Computed values

| Formula | Symmetry | System | measured | Theory | Remark | Ionization energy [eV] |
|---|---|---|---|---|---|---|
| monoclinic GaAlO3 | - | (100) face, 5.8 Å film | - | DFT-LDA | - | 7.08 |
| CdZnSb3I | No. 9 | (010) face, 15.0 Å film | - | DFT-LDA | - | 4.96 |
| InAl2PAs2 | No. 44 | (100) face, 6.1 Å film | - | PBE+D4 | - | 5.38 |
| In2NP | P3m1 | (11-20) surface, 3.8 Å film | - | PBEsol+D3(BJ) | - | 5.28 |
| BiSb3Se6 | - | neutral Bi-on-Sb antisite defect (site 1 of 3) in a sheet, 20-atom cell | - | DFT (r2SCAN) | - | 5.66 |
| SnS2 | No. 122 | (110) face, 6.1 Å film | SnS2 (P-3m1): ionisation energy = 6.44 eV (single crystal, 300 K, slight surface contamination, possible band bending, XPS) | HSE06@PBE | - | 7.13 |
| Hf2ZrTiS8 | - | freestanding sheet | - | DFT (r2SCAN) | - | 6.61 |
| AlP | - | (110)-oriented film, about 10 Å thick | - | HSE06@PBE | - | 6.20 |
| BiInSb2Te6 | No. 8 | freestanding sheet, 2 layers | - | DFT-LDA | doubtful | 5.04 |
| GaTeCl | No. 58 | freestanding sheet, 3 layers | - | HSE06@PBE | - | 6.97 |
| ordered AlP0.5Sb0.5 | No. 156 | (11-20) face, 4.1 Å film | - | WC | - | 5.35 |
| Bi2Sb2Se3Te3 | No. 8 | (010) face, 4.2 Å film | - | PBE+D3 | - | 5.08 |
| HgCd2S2Se | P3m1 | (11-20) surface, 8.5 Å film | - | DFT (PBE) | - | 5.75 |
| SiSn | Pmm2 | (100) surface, 14.9 Å film, hydrogen-capped | - | DFT-LDA | - | 4.44 |
| BiSbSeTe2 | R3m | sheet, 3 layers | - | PBE+D3 | doubtful | 4.93 |
| tetragonal YOCl | No. 129 | (100) face, 5.9 Å film | - | PBE0@PBE | - | 8.11 |